Simulation summary

Task: estimate the r2SCAN+rVV10 result for Ca2InCl5 (Cmcm).
Answer: mean Bader charge (Ca) 1.60 e, mean Bader charge (In) 0.81 e and mean Bader charge (Cl) -0.80 e

Q: What does r2SCAN give for CoCr₂P₃ (Pm, monoclinic)?
A: The mean Bader charge (Cr) is 0.93 e, the mean Bader charge (Co) is 0.25 e and the mean Bader charge (P) is -0.70 e.

Q: What does r2SCAN give for Fe₁₁VY (Imm2, orthorhombic)?
A: The mean Bader charge (Y) is 1.67 e, the mean Bader charge (V) is 0.84 e and the mean Bader charge (Fe) is -0.23 e.

Task: estimate the r2SCAN result for Rb2UHfO6 (Fm-3m).
Answer: mean Bader charge (Rb) 0.83 e, mean Bader charge (U) 2.99 e, mean Bader charge (Hf) 2.72 e and mean Bader charge (O) -1.23 e

Q: What does r2SCAN+rVV10 give for BaSi₂Sr₂Zn₂ (R3̄m, rhombohedral)?
A: The mean Bader charge (Ba) is 1.22 e, the mean Bader charge (Sr) is 1.10 e, the mean Bader charge (Zn) is -0.30 e and the mean Bader charge (Si) is -1.19 e.

Q: What does r2SCAN+rVV10 give for Se₃Sr₂Zn (Pnma, orthorhombic)?
A: The mean Bader charge (Sr) is 1.52 e, the mean Bader charge (Zn) is 0.75 e and the mean Bader charge (Se) is -1.26 e.

Q: What does r2SCAN+rVV10 give for LaSbTe (Pnma, orthorhombic)?
A: The mean Bader charge (La) is 1.63 e, the mean Bader charge (Sb) is -0.53 e and the mean Bader charge (Te) is -1.09 e.

Task: estimate the r2SCAN+rVV10 result for AgGa(IO3)4 (P-1).
Answer: mean Bader charge (Ag) 0.75 e, mean Bader charge (Ga) 2.08 e, mean Bader charge (I) 2.72 e and mean Bader charge (O) -1.14 e

Q: What does r2SCAN give for Gd5Sn3 (P63/mcm)?
A: The mean Bader charge (Gd) is 1.25 e and the mean Bader charge (Sn) is -2.08 e.

Q: What does r2SCAN+rVV10 give for CsCuS₂TeZr (Cmcm, orthorhombic)?
A: The mean Bader charge (Cs) is 0.80 e, the mean Bader charge (Cu) is 0.30 e, the mean Bader charge (Zr) is 2.05 e, the mean Bader charge (Te) is -0.83 e and the mean Bader charge (S) is -1.16 e.

Q: What does r2SCAN give for AlCuLaNi₃ (P6̄m2, hexagonal)?
A: The mean Bader charge (La) is 1.42 e, the mean Bader charge (Ni) is -0.85 e, the mean Bader charge (Cu) is -0.29 e and the mean Bader charge (Al) is 1.44 e.

Task: estimate the r2SCAN+rVV10 result for BiCl₆Cs₂Na (Fm3̄m, cubic).
Answer: mean Bader charge (Cs) 0.89 e, mean Bader charge (Na) 0.88 e, mean Bader charge (Bi) 1.77 e and mean Bader charge (Cl) -0.74 e